[r²SCAN] monoclinic FePtNi10 (C2/m) (remark: without LO-TO splitting): highest-frequency Γ mode without LO–TO splitting = 287 1/cm
[PET-OMat-S (machine-learned potential)] trigonal Pb2SnSTe2 (P3m1) (remark: without LO-TO splitting): highest-frequency Γ mode without LO–TO splitting = 168 1/cm
[MACE-MPA-0 (machine-learned potential)] tetragonal ordered Hf0.5Zr0.5SnSe4 (I-4m2) (remark: without LO-TO splitting): highest-frequency Γ mode without LO–TO splitting = 197 1/cm
[MACE-MPA-0 (machine-learned potential)] RbLiCdO2 (P3m1) (remark: without LO-TO splitting): highest-frequency Γ mode without LO–TO splitting = 467 1/cm